According to optB88-vdW//rev-vdW-DF2, Al(C2H5)3(ads) → Al(C2H5)2(ads) + C2H5(ads) on Al3Ta(110) with Al termination (remark: the same calculation in rev-vdW-DF2 missed its lab check; it probably has a faster way to split; an earlier saddle may be higher; the top lies below the separated reactants or products) has an ETS − EIS, with the adsorbed reactant as initial state of 0.05 eV and a transition-state energy referenced to the vapour-phase reactant of -1.34 eV.